DFT results

We ran GW (G0W0@PBE) on AgF2H (R-3m) (external pressure of 4 GPa) and found that its theoretical VBM–CBM gap is 3.6 eV. When Li3AgBr4 (R-3m) is calculated with DFT-PBEsol, the density is 4.486 g/cm³, the mean nearest-neighbor separation is 2.735 Å, the a-axis length is 3.882 Å, the unit-cell edge length c is 38.14 Å and the avg. 1NN shell distance (Br site) is 2.723 Å. We ran DFT-PBEsol on FeGeMo (P-62m) (remark: not the ground state) and found that its volume per atom is 13 Å3/atom. When Co2FeNi4 (R-3m) is calculated with DFT-PBE, the mean density of states in a window of roughly ±0.2 eV centred on E_F is 1.118 states/eV per atom, the spin polarization P close to the Fermi level is -70.02 % and the highest spin moment of any atom is 2.531 Bohr magnetons. When NbSe2 (I4_1/amd) is calculated with DFT-PBEsol, the mean density of states in a window of roughly ±0.2 eV centred on E_F is 0.411 states/eV per atom. We ran revPBE+SOC on BInSb2 (P3m1) (ε_biax = +1.6% in the (11-20) plane) and found that its mean density of states in a window of roughly ±0.2 eV centred on E_F is 0.280 states/eV per atom and its mean magnitude of the group velocity on the Fermi surface is 4.714 10⁵ m/s. When ordered Ge0.5Sn0.5O2 (P2_1/c) is calculated with DFT-PBEsol, the theoretical lowest direct band-gap energy E_dir is 0.445 eV. We ran DFT-PBE on CaGa2 (P6_3/mmc) (external pressure of 2 GPa) and found that its volume per atom is 21 Å3/atom. When HfO6Pb2Ti (P4/mmm) (external pressure of 1.5 GPa) is calculated with WC, the theoretical lowest direct band-gap energy E_dir is 1.626 eV. When Cd3SeTe2 (Cm) (Cm order with 44% unlike pairs) is calculated with PET-OMAD-S (machine-learned potential), the energy per atom referenced to the Cm-ordered phase with 39% unlike pairs is 2.847 meV/atom. When In6Se (R-3m) is calculated with DFT (r2SCAN), the density is 5.372 g/cm³, the mean nearest-neighbor separation is 2.681 Å, the a-axis length is 8.907 Å, the unit-cell edge length c is 20.73 Å and the mean Se-site bond distance (CN = 3) is 2.621 Å. When K2O7Zn6 (P4_2/mnm) ((001) plane strained biaxially by -2.4%, remaining dimensions unchanged) is calculated with DFT-PBEsol, the theoretical VBM–CBM gap is 0.9 eV.